Simulation summary

Compound; Symmetry; System; measured; Theory; Result
SnSr2GeF8; P4mm, tetragonal; -; -; HSE06@PBE; calculated electronic band gap 4.61 eV
InB2N3; C2/m; -; -; r2SCAN+rVV10; average volume per atom 10.4 Å3/atom
AsTaO4; Cmcm, orthorhombic; -; -; PBE; average volume per atom 13.9 Å3/atom
altaite (lead monotelluride); -; -; band gap 0.3 eV (rock-salt); GW (G0W0 from PBE); calculated electronic band gap 0.96 eV
SnSi5; C2/m, monoclinic; under biaxial strain of +1.5% in the (100) plane; -; r2SCAN+rVV10; calculated electronic band gap 0.38 eV
beryllium selenide (BeSe); P42/mnm, tetragonal; -; BeSe (zincblende, F-43m): smallest direct gap 5.5 eV (direct gap at zone centre); HSE06@PBE; calculated minimum direct band gap 4.269 eV
Ti2AlLiO6; Pmm2, orthorhombic; under 9 GPa pressure; -; HSE06; calculated electronic band gap 2.98 eV
AgCoSi2; Pmn21, orthorhombic; under 6 GPa pressure; -; PBEsol; "lattice constant a 3.087 angstrom; unit-cell parameter b 5.657 angstrom; lattice parameter c 6.053 angstrom; D_calc 7.005 g/cm3; mean nearest-neighbor separation 2.319 angstrom; distance from silver to the closest atom in its first coordination shell 2.383 angstrom"
Al3CoIr4; P3m1, trigonal; -; -; PET-OMat-S (machine-learned potential); average volume per atom 13.9 Å3/atom
B2 cobalt monoaluminide; -; -; -; LDA; average volume per atom 10.9 Å3/atom
NiFeMo; P3m1, trigonal; -; -; PBEsol; average volume per atom 12.5 Å3/atom
Pb3C2Ge; P63mc, hexagonal; -; -; r2SCAN; formation enthalpy 1.13 eV atom⁻¹